DFT (r2SCAN) predicts that an O atom (bonded to 3 Ga; 3.32 Å from the defect) at interstitial H (charge +1; as a hydroxyl; nearest metals Ga at 2.5 Å, Ga at 2.6 Å, Ga at 2.8 Å, Ga at 2.9 Å and In at 3.1 Å) in amorphous In-Ga oxide (In:Ga = 1:2) (remark: not checked against measurements; a learned potential made the glass; includes a lasting rearrangement of the glass; without the cell's charged background, about 0.2 eV higher per unit of positive charge; with the core hole its sign may differ) has an initial-state ΔBE(O 1s) vs. the O mean in the defect-free film of 0.03 eV and a ΔE$_{B}$(O 1s, initial state) with respect to the same site in the defect-free cell of 0.30 eV. DFT (r2SCAN) gives an O atom (bonded to 3 In and 1 Ga; to 2 In and 1 Ga without the defect; 3.22 Å from the defect) at an O vacancy (charge +2; the missing O was bonded to 1 In and 2 Ga; nearest metals In at 2.3 Å, Ga at 2.5 Å, Ga at 2.9 Å, Ga at 3.1 Å and Ga at 3.3 Å) in amorphous In-Ga mixed oxide with a molar In-to-Ga ratio of 1:5 (remark: not checked against measurements; a learned potential made the glass; includes a lasting rearrangement of the glass; without the cell's charged background, about 0.2 eV higher per unit of positive charge; with the core hole its sign may differ) an initial-state ΔBE(O 1s) vs. the O mean in the defect-free film of -0.07 eV and a ΔE$_{B}$(O 1s, initial state) with respect to the same site in the defect-free cell of 0.20 eV. DFT (r2SCAN) gives an O atom (bonded to 2 In and 2 Zn; 3.13 Å from the defect) (the lower in shift of 2 such) at an O vacancy holding one H (charge +1; as H on metal; the missing O was bonded to 1 In and 3 Zn; nearest metals Zn at 1.8 Å, Zn at 2.0 Å, In at 2.4 Å, Zn at 2.5 Å and Zn at 3.0 Å) in amorphous In-Zn mixed oxide with a molar In-to-Zn ratio of 1:3 (remark: not checked against measurements; a learned potential made the glass; without the cell's charged background, about 0.2 eV higher per unit of positive charge; with the core hole its sign may differ) an initial-state ΔBE(O 1s) vs. the O mean in the defect-free film of 0.00 eV and a ΔE$_{B}$(O 1s, initial state) with respect to the same site in the defect-free cell of 0.06 eV. DFT (r2SCAN) predicts that an O atom (bonded to 1 In, 1 Ga and 2 Zn; 3.19 Å from the defect) at an O vacancy holding one H (charge +1; as H on metal; the missing O was bonded to 2 In and 1 Ga; nearest metals In at 2.1 Å, In at 2.3 Å, Ga at 2.7 Å, Zn at 3.0 Å and Ga at 3.2 Å) in amorphous 2:1:3 indium-gallium-zinc oxide (remark: not checked against measurements; a learned potential made the glass; includes a lasting rearrangement of the glass; without the cell's charged background, about 0.2 eV higher per unit of positive charge; with the core hole its sign may differ) has an initial-state ΔBE(O 1s) vs. the O mean in the defect-free film of 0.19 eV and a ΔE$_{B}$(O 1s, initial state) with respect to the same site in the defect-free cell of 0.11 eV. DFT (r2SCAN) predicts that an O atom (bonded to 1 Ga and 2 Zn; 3.68 Å from the defect) at an O vacancy (charge 0; the missing O was bonded to 1 Ga and 3 Zn; nearest metals Zn at 1.4 Å, Ga at 1.7 Å, Zn at 2.5 Å, Zn at 2.7 Å and Zn at 2.8 Å) in amorphous Ga-Zn oxide (Ga:Zn = 1:2) (remark: not checked against measurements; a learned potential made the glass; with the core hole its sign may differ) has an initial-state ΔBE(O 1s) vs. the O mean in the defect-free film of 0.03 eV and a ΔE$_{B}$(O 1s, initial state) with respect to the same site in the defect-free cell of 0.00 eV. DFT (r2SCAN) gives an O atom (bonded to 2 Ga and 1 Zn; 3.42 Å from the defect) at an O vacancy (charge +2; the missing O was bonded to 2 Ga and 1 Zn; nearest metals Ga at 3.0 Å, Zn at 3.0 Å, Ga at 3.0 Å, Ga at 3.0 Å and Ga at 3.7 Å) in amorphous Ga-Zn mixed oxide with a molar Ga-to-Zn ratio of 1:1 (remark: not checked against measurements; a learned potential made the glass; includes a lasting rearrangement of the glass; without the cell's charged background, about 0.2 eV higher per unit of positive charge; with the core hole its sign may differ) an initial-state ΔBE(O 1s) vs. the O mean in the defect-free film of 0.58 eV and a ΔE$_{B}$(O 1s, initial state) with respect to the same site in the defect-free cell of 0.36 eV. DFT (r2SCAN) predicts that an O atom (neighbours Ga at 1.85 Å (which has 4 O), In at 2.09 Å (5 O), In at 2.17 Å (5 O); 2.74 Å from the defect) at an O vacancy with one H 3.4 Å away (charge -1; as H on metal; the missing O was bonded to 2 In, 1 Ga and 1 Zn; the metals nearest to the vacant site are In at 1.5 Å, In at 1.8 Å, In at 2.6 Å, In at 2.8 Å and Ga at 3.4 Å) in amorphous 2:3:1 indium-gallium-zinc oxide (remark: not checked against measurements; a learned potential made the glass; metals trap two of the electrons, and in HSE06 such forms are almost never as stable as charge +1; without the cell's charged background, about 0.2 eV higher per unit of positive charge; with the core hole its sign may differ) has an initial-state ΔBE(O 1s) vs. the O mean in the defect-free film of 0.45 eV and a ΔE$_{B}$(O 1s, initial state) with respect to the same site in the defect-free cell of 0.72 eV. DFT (r2SCAN) predicts that an O atom (bonded to 1 Ga and 3 Zn; 3.54 Å from the defect) at interstitial H (charge +1; as a hydroxyl; nearest metals Zn at 2.4 Å, Zn at 2.5 Å, Zn at 2.6 Å, Zn at 2.8 Å and Zn at 2.8 Å) in amorphous Ga-Zn oxide (Ga:Zn = 1:5) (remark: not checked against measurements; a learned potential made the glass; without the cell's charged background, about 0.2 eV higher per unit of positive charge; with the core hole its sign may differ) has an initial-state ΔBE(O 1s) vs. the O mean in the defect-free film of 0.39 eV and a ΔE$_{B}$(O 1s, initial state) with respect to the same site in the defect-free cell of 0.10 eV. DFT (r2SCAN) predicts that an O atom (bonded to 1 Ga and 2 Zn; 3.11 Å from the defect) at an O vacancy holding one H (charge -1; as H on metal; the missing O was bonded to 1 In, 1 Ga and 1 Zn; nearest metals Ga at 1.5 Å, In at 1.9 Å, Zn at 2.4 Å, Ga at 3.4 Å and Ga at 3.6 Å) in amorphous 2:1:1 indium-gallium-zinc oxide (remark: not checked against measurements; a learned potential made the glass; it may ionize in a larger cell; metals trap two of the electrons, and in HSE06 such forms are almost never as stable as charge +1; without the cell's charged background, about 0.2 eV higher per unit of positive charge; with the core hole its sign may differ) has an initial-state ΔBE(O 1s) vs. the O mean in the defect-free film of -0.22 eV and a ΔE$_{B}$(O 1s, initial state) with respect to the same site in the defect-free cell of 0.11 eV. DFT (r2SCAN) gives an O atom (bonded to 1 In, 1 Ga and 2 Zn; 2.93 Å from the defect) at an O vacancy (charge 0; the missing O was bonded to 1 In and 2 Ga; nearest metals Ga at 1.6 Å, Ga at 1.8 Å, In at 2.5 Å, Ga at 3.0 Å and Zn at 3.2 Å) in amorphous 1:3:2 indium-gallium-zinc oxide (remark: not checked against measurements; a learned potential made the glass; with the core hole its sign may differ) an initial-state ΔBE(O 1s) vs. the O mean in the defect-free film of 0.60 eV and a ΔE$_{B}$(O 1s, initial state) with respect to the same site in the defect-free cell of 0.27 eV. DFT (r2SCAN) gives an O atom (bonded to 4 In; 3.52 Å from the defect) at an O vacancy holding one H (charge -1; as H on metal; the missing O was bonded to 3 In; nearest metals In at 1.7 Å, In at 1.9 Å, In at 2.3 Å, Zn at 3.0 Å and In at 3.8 Å) in amorphous In-Zn mixed oxide with a molar In-to-Zn ratio of 5:1 (remark: not checked against measurements; a learned potential made the glass; it may ionize in a larger cell; metals trap two of the electrons, and in HSE06 such forms are almost never as stable as charge +1; without the cell's charged background, about 0.2 eV higher per unit of positive charge; with the core hole its sign may differ) an initial-state ΔBE(O 1s) vs. the O mean in the defect-free film of 0.05 eV and a ΔE$_{B}$(O 1s, initial state) with respect to the same site in the defect-free cell of 0.03 eV. DFT (r2SCAN) predicts that an O atom (bonded to 2 In and 1 Ga; 3.72 Å from the defect) at an O vacancy holding two H (charge +2; as one H on metal and a hydroxyl; the missing O was bonded to 2 In, 1 Ga and 1 Zn; nearest metals Zn at 2.0 Å, In at 2.2 Å, In at 2.3 Å, Ga at 2.5 Å and In at 3.4 Å) in amorphous 1:2:1 indium-gallium-zinc oxide (remark: not checked against measurements; a learned potential made the glass; without the cell's charged background, about 0.2 eV higher per unit of positive charge; with the core hole its sign may differ) has an initial-state ΔBE(O 1s) vs. the O mean in the defect-free film of 0.58 eV and a ΔE$_{B}$(O 1s, initial state) with respect to the same site in the defect-free cell of 0.23 eV. DFT (r2SCAN) predicts that an O atom (bonded to 2 In, 1 Ga and 1 Zn; 2.84 Å from the defect) at an O vacancy holding one H (charge +1; as H on metal; the missing O was bonded to 1 Ga and 3 Zn; nearest metals Zn at 1.8 Å, Zn at 1.8 Å, Zn at 2.2 Å, Ga at 2.7 Å and Zn at 3.3 Å) in amorphous 1:1:2 indium-gallium-zinc oxide (remark: not checked against measurements; a learned potential made the glass; without the cell's charged background, about 0.2 eV higher per unit of positive charge; with the core hole its sign may differ) has an initial-state ΔBE(O 1s) vs. the O mean in the defect-free film of 0.10 eV and a ΔE$_{B}$(O 1s, initial state) with respect to the same site in the defect-free cell of 0.04 eV. DFT (r2SCAN) gives an O atom (bonded to 2 Ga and 1 Zn; 2.99 Å from the defect) at interstitial H (charge -1; as H on metal; nearest metals Zn at 1.7 Å, Zn at 1.8 Å, Ga at 3.1 Å, Zn at 3.1 Å and Ga at 3.2 Å) in amorphous In-Ga-Zn oxide (In:Ga:Zn = 3:2:1) (remark: not checked against measurements; a learned potential made the glass; usually not the lowest form at this charge; without the cell's charged background, about 0.2 eV higher per unit of positive charge; with the core hole its sign may differ) an initial-state ΔBE(O 1s) vs. the O mean in the defect-free film of -0.29 eV and a ΔE$_{B}$(O 1s, initial state) with respect to the same site in the defect-free cell of -0.36 eV. DFT (r2SCAN) gives an O atom (bonded to 3 Ga; 2.80 Å from the defect) at an O vacancy with one H 2.9 Å away (charge -1; as H on metal; the missing O was bonded to 3 Ga; the metals nearest to the vacant site are Ga at 1.5 Å, Ga at 1.6 Å, Ga at 2.1 Å, Ga at 3.1 Å and Ga at 3.5 Å) in amorphous Ga-Zn mixed oxide with a molar Ga-to-Zn ratio of 5:1 (remark: not checked against measurements; a learned potential made the glass; metals trap two of the electrons; without the cell's charged background, about 0.2 eV higher per unit of positive charge; with the core hole its sign may differ) an initial-state ΔBE(O 1s) vs. the O mean in the defect-free film of 0.23 eV and a ΔE$_{B}$(O 1s, initial state) with respect to the same site in the defect-free cell of -0.11 eV. DFT (r2SCAN) gives an O atom (bonded to 2 Ga and 1 Zn; 3.80 Å from the defect) at an O vacancy holding one H (charge -1; as H on metal; the missing O was bonded to 1 In, 1 Ga and 2 Zn; nearest metals Zn at 1.9 Å, Zn at 2.0 Å, Ga at 2.0 Å, In at 2.2 Å and Zn at 2.8 Å) in amorphous 1:3:6 indium-gallium-zinc oxide (remark: not checked against measurements; a learned potential made the glass; it may ionize in a larger cell; metals trap two of the electrons, and in HSE06 such forms are almost never as stable as charge +1; without the cell's charged background, about 0.2 eV higher per unit of positive charge; with the core hole its sign may differ) an initial-state ΔBE(O 1s) vs. the O mean in the defect-free film of 0.08 eV and a ΔE$_{B}$(O 1s, initial state) with respect to the same site in the defect-free cell of 0.06 eV. DFT (r2SCAN) predicts that an O atom (bonded to 3 Ga; 3.44 Å from the defect) at an O vacancy (charge 0; the missing O was bonded to 2 Ga; nearest metals Ga at 1.7 Å, Ga at 1.7 Å, Zn at 2.7 Å, Ga at 2.9 Å and Zn at 3.1 Å) in amorphous In-Ga-Zn oxide (In:Ga:Zn = 1:4:1) (remark: not checked against measurements; a learned potential made the glass; with the core hole its sign may differ) has an initial-state ΔBE(O 1s) vs. the O mean in the defect-free film of 0.06 eV and a ΔE$_{B}$(O 1s, initial state) with respect to the same site in the defect-free cell of 0.05 eV. DFT (r2SCAN) gives an O atom (bonded to 2 Ga and 1 Zn; 3.19 Å from the defect) at interstitial H (charge -1; as H on metal; nearest metals Zn at 1.6 Å, Ga at 1.9 Å, Ga at 2.9 Å, Ga at 2.9 Å and Ga at 3.0 Å) in amorphous Ga-Zn mixed oxide with a molar Ga-to-Zn ratio of 2:1 (remark: not checked against measurements; a learned potential made the glass; usually not the lowest form at this charge; without the cell's charged background, about 0.2 eV higher per unit of positive charge; with the core hole its sign may differ) an initial-state ΔBE(O 1s) vs. the O mean in the defect-free film of -0.10 eV and a ΔE$_{B}$(O 1s, initial state) with respect to the same site in the defect-free cell of -0.36 eV. DFT (r2SCAN) predicts that an O atom (bonded to 3 In and 1 Zn; 3.70 Å from the defect) at an O vacancy (charge +2; the missing O was bonded to 2 In, 1 Ga and 1 Zn; nearest metals In at 2.0 Å, Ga at 2.1 Å, In at 2.6 Å, Zn at 2.8 Å and Zn at 3.2 Å) in amorphous In-Ga-Zn oxide (In:Ga:Zn = 3:1:2) (remark: not checked against measurements; a learned potential made the glass; includes a lasting rearrangement of the glass; without the cell's charged background, about 0.2 eV higher per unit of positive charge; with the core hole its sign may differ) has an initial-state ΔBE(O 1s) vs. the O mean in the defect-free film of 0.16 eV and a ΔE$_{B}$(O 1s, initial state) with respect to the same site in the defect-free cell of 0.32 eV. DFT (r2SCAN) predicts that an O atom (bonded to 3 In and 1 Zn; 3.85 Å from the defect) at an O vacancy holding two H (charge +2; as one H on metal and a hydroxyl; the missing O was bonded to 1 In and 3 Zn; nearest metals Zn at 1.7 Å, In at 1.9 Å, Zn at 2.2 Å, Zn at 2.7 Å and In at 3.3 Å) in amorphous In-Zn oxide (In:Zn = 1:2) (remark: not checked against measurements; a learned potential made the glass; without the cell's charged background, about 0.2 eV higher per unit of positive charge; with the core hole its sign may differ) has an initial-state ΔBE(O 1s) vs. the O mean in the defect-free film of -0.08 eV and a ΔE$_{B}$(O 1s, initial state) with respect to the same site in the defect-free cell of 0.10 eV. DFT (r2SCAN) gives an O atom (bonded to 3 In and 1 Ga; 2.57 Å from the defect) at an O vacancy (charge +2; the missing O was bonded to 2 In and 2 Ga; nearest metals In at 2.1 Å, Ga at 2.2 Å, In at 2.2 Å, Ga at 2.5 Å and Ga at 3.7 Å) in amorphous In-Ga mixed oxide with a molar In-to-Ga ratio of 2:1 (remark: not checked against measurements; a learned potential made the glass; without the cell's charged background, about 0.2 eV higher per unit of positive charge; with the core hole its sign may differ) an initial-state ΔBE(O 1s) vs. the O mean in the defect-free film of 0.79 eV and a ΔE$_{B}$(O 1s, initial state) with respect to the same site in the defect-free cell of 0.72 eV. DFT (r2SCAN) gives an O atom (bonded to 2 In and 2 Ga; 3.74 Å from the defect) at interstitial H (charge -1; as a hydroxyl; nearest metals In at 2.4 Å, Ga at 2.6 Å, In at 2.6 Å, In at 2.7 Å and In at 2.8 Å) in amorphous In-Ga mixed oxide with a molar In-to-Ga ratio of 3:1 (remark: not checked against measurements; a learned potential made the glass; it may ionize in a larger cell; metals trap two of the electrons, and in HSE06 such forms are almost never as stable as charge +1; without the cell's charged background, about 0.2 eV higher per unit of positive charge; with the core hole its sign may differ) an initial-state ΔBE(O 1s) vs. the O mean in the defect-free film of -0.07 eV and a ΔE$_{B}$(O 1s, initial state) with respect to the same site in the defect-free cell of 0.04 eV. DFT (r2SCAN) predicts that an O atom (of a hydroxyl; neighbours In at 2.22 Å (which has 6 O), In at 2.24 Å (4 O), In at 2.46 Å (6 O); H at 1.004 Å; 1.0 Å from the defect) at interstitial H (charge -1; as a hydroxyl; nearest metals In at 2.5 Å, In at 2.6 Å, In at 2.7 Å, In at 2.8 Å and In at 2.9 Å) in In$_{2}$O$_{3}$ (amorphous) (remark: not checked against measurements; a learned potential made the glass; it may ionize in a larger cell; metals trap two of the electrons, and in HSE06 such forms are almost never as stable as charge +1; includes a lasting rearrangement of the glass; without the cell's charged background, about 0.2 eV higher per unit of positive charge; with the core hole its sign may differ) has an initial-state ΔBE(O 1s) vs. the O mean in the defect-free film of 0.93 eV and a ΔE$_{B}$(O 1s, initial state) with respect to the same site in the defect-free cell of 0.97 eV. DFT (r2SCAN) predicts that an O atom (bonded to 3 In and 1 Zn; 2.97 Å from the defect) at an O vacancy (charge 0; the missing O was bonded to 3 In and 1 Zn; nearest metals In at 2.0 Å, In at 2.1 Å, In at 2.5 Å, Zn at 2.8 Å and In at 3.0 Å) in amorphous In-Zn mixed oxide with a molar In-to-Zn ratio of 2:1 (remark: not checked against measurements; a learned potential made the glass; it may ionize in a larger cell; with the core hole its sign may differ) has an initial-state ΔBE(O 1s) vs. the O mean in the defect-free film of 0.00 eV and a ΔE$_{B}$(O 1s, initial state) with respect to the same site in the defect-free cell of 0.24 eV.